DFT results

[r2SCAN+rVV10] rock salt LuSe: net magnetic moment μ = 0.00 μB/atom
[r2SCAN] TcW2Ta in F-43m: average volume per atom = 15.9 Å^3/atom
[HSE06] Nb2Ca2O7 in Cc (remark: without LO-TO splitting): ω_max(Γ) = 903 1/cm
[PBEsol, harmonic] Al3Ir4Mg in Im-3m: PBEsol frequency of the lowest zone-center optical mode (imaginary given as negative) = 121 1/cm, highest zone-centre vibrational frequency in PBEsol neglecting LO–TO splitting = 385 1/cm, lowest cell-doubling zone-boundary phonon frequency from PBEsol (imaginary frequencies given as negative) = 95 1/cm, PBEsol minimum phonon frequency ω_min (negative if imaginary, otherwise set to 0) = 0 1/cm, PBEsol highest phonon frequency ω_max = 434 1/cm, average phonon wavenumber in GGA-PBEsol = 231 1/cm